Calculated properties

- silicon [Fd-3m], brittle cleavage along a (111) sheet of Ge solutes occupying Si lattice sites, 1.95 Ge per nm² or 1 per 4 primitive cells of the plane, neutral cell, cut between atomic planes 2.36 Å apart: r2SCAN meta-GGA unrelaxed E_sep (opening δ = 0.25 Å) 0.248 J m-2, unrelaxed E_sep (opening δ = 0.45 Å) 0.638 J m-2, unrelaxed E_sep (opening δ = 0.6 Å) 0.963 J m-2, unrelaxed E_sep (opening δ = 0.65 Å) 1.073 J m-2, unrelaxed E_sep (opening δ = 0.9 Å) 1.602 J m-2, unrelaxed E_sep (opening δ = 1.4 Å) 2.477 J m-2
- cobalt [P6_3/mmc], brittle cleavage along a (0001) sheet of Se solutes occupying Co lattice sites, 4.78 Se per nm² or 1 per 4 primitive cells of the plane, neutral cell, cut between atomic planes 1.98 Å apart: DFT (PBEsol) unrelaxed E_sep (opening δ = 2.2 Å) 3.512 J m-2, unrelaxed W_sep at large separation 3.780 J m-2
- Cu [Fm-3m], cleavage through a sheet of Ti on Cu sites in the (111) plane, 4.52 Ti per nm² or 1 per 4 primitive cells of the plane, neutral cell, cut between atomic planes 2.06 Å apart: r2SCAN meta-GGA unrelaxed E_sep (opening δ = 0.25 Å) 0.271 J m-2, unrelaxed E_sep (opening δ = 0.45 Å) 0.683 J m-2, unrelaxed E_sep (opening δ = 0.51 Å) 0.814 J m-2, unrelaxed E_sep (opening δ = 0.65 Å) 1.117 J m-2, unrelaxed E_sep (opening δ = 0.9 Å) 1.609 J m-2, unrelaxed E_sep (opening δ = 1.4 Å) 2.315 J m-2
- cadmium telluride [F-43m], cleavage along the (110) plane, cut between atomic planes 2.32 Å apart, with Cd and Te outermost on both sides: r2SCAN meta-GGA unrelaxed E_sep (opening δ = 0.15 Å) 0.028 J m-2, unrelaxed E_sep (opening δ = 0.3 Å) 0.096 J m-2, unrelaxed E_sep (opening δ = 0.45 Å) 0.187 J m-2, unrelaxed E_sep (opening δ = 0.6 Å) 0.286 J m-2, unrelaxed E_sep (opening δ = 0.8 Å) 0.418 J m-2, unrelaxed E_sep (opening δ = 1.05 Å) 0.565 J m-2
- platinum [Fm-3m], brittle cleavage along a (111) sheet of Si solutes occupying Pt lattice sites, 3.72 Si per nm² or 1 per 4 primitive cells of the plane, neutral cell, cut between atomic planes 2.27 Å apart: r2SCAN meta-GGA (remark: a lower, probably false magnetic state was set aside) unrelaxed W_sep at large separation 3.568 J m-2
- zinc [P6_3/mmc], cleavage along the (10-10) plane, cut between atomic planes 1.51 Å apart: r2SCAN meta-GGA unrelaxed E_sep (opening δ = 0.15 Å) 0.078 J m-2, unrelaxed E_sep (opening δ = 0.3 Å) 0.263 J m-2, unrelaxed E_sep (opening δ = 0.45 Å) 0.493 J m-2, unrelaxed E_sep (opening δ = 0.53 Å) 0.617 J m-2, unrelaxed E_sep (opening δ = 0.6 Å) 0.727 J m-2, unrelaxed E_sep (opening δ = 0.8 Å) 1.015 J m-2
- aluminum [Fm-3m], brittle cleavage along a (111) sheet of Pt solutes occupying Al lattice sites, 3.63 Pt per nm² or 1 per 4 primitive cells of the plane, neutral cell, cut between atomic planes 2.30 Å apart: r2SCAN meta-GGA unrelaxed E_sep (opening δ = 0.25 Å) 0.183 J m-2, unrelaxed E_sep (opening δ = 0.45 Å) 0.465 J m-2, unrelaxed E_sep (opening δ = 0.65 Å) 0.760 J m-2, unrelaxed E_sep (opening δ = 0.9 Å) 1.074 J m-2, unrelaxed E_sep (opening δ = 1.4 Å) 1.482 J m-2, unrelaxed E_sep (opening δ = 2.2 Å) 1.792 J m-2
- platinum dialuminide [Fm-3m], cleavage along the (111) plane, fluorite-type structure, cut between atomic planes 1.70 Å apart, with Al outermost on both sides: r2SCAN meta-GGA unrelaxed E_sep (opening δ = 0.15 Å) 0.095 J m-2, unrelaxed E_sep (opening δ = 0.3 Å) 0.311 J m-2, unrelaxed E_sep (opening δ = 0.45 Å) 0.577 J m-2, unrelaxed E_sep (opening δ = 0.51 Å) 0.688 J m-2, unrelaxed E_sep (opening δ = 0.6 Å) 0.854 J m-2, unrelaxed E_sep (opening δ = 0.8 Å) 1.207 J m-2